{"compound": "OsCu2Cl6", "space_group": "R-3, No. 148", "method": "r2SCAN+rVV10", "energy per unit area required to peel a layer from the bulk [meV/Å²]": 19.4, "exfoliation energy [meV per atom]": 71, "monolayer E_vac − E_VBM [eV]": 5.86}
{"compound": "monoclinic ZrO2", "space_group": "P21/c", "system": "interstitial B", "method": "HSE06 hybrid DFT", "Ec − ε(+3/+1) [eV]": 1.25}